Computed values

Within r²SCAN+rVV10, a C atom (in C3H10HfNO2; bonded to 3 H and C) of the adsorbed product of the step O-Hf(NEtMe)2(OH)* + H2O → O-Hf(NEtMe)(OH)2* + HNEtMe (earlier: Hf(NEtMe)4 binds at O-H and loses NEtMe as HNEtMe, then H2O replaces the grafted group's NEtMe with OH, releasing HNEtMe) on α-cristobalite SiO2(101) slab with single (Q3) silanols at a coverage of 4.9 nm⁻² (coverage = 0.61/nm2) (remark: the product may have lower forms) is found to have a d_C-H of 1.09 Å, a bonded C–C distance of 1.53 Å and a height above the topmost non-hydrogen atom of the adsorbate-free surface of 3.5 Å.

A C atom (in C4H10AlO; bonded to 3 H and C; one of 2 alike) of reacted AlMe2(OiPr) (split into C4H10AlO (on Ru) and CH4 (with H from the slab, with no bond to the surface)) on 1 ML H(fcc)/Ru(0001) (coverage = 0.99/nm2) was studied in r²SCAN+rVV10 (remark: other products may be lower), where its d_C-H equals 1.09 Å, its bonded C–C distance equals 1.52 Å and its height above the topmost non-hydrogen atom of the adsorbate-free surface equals 4.2 Å.

A C atom (bonded to 3 H and C) of intact adsorbed EtSH on half-monolayer (2×1) phase of O in triply coordinated sites on Mo(110) (coverage = 0.89/nm2) was studied in r²SCAN+rVV10 (remark: at best metastable, as a reacted form is lower), where its d_C-H equals 1.09 Å, its bonded C–C distance equals 1.51 Å and its height above the topmost non-hydrogen atom of the adsorbate-free surface equals 2.9 Å.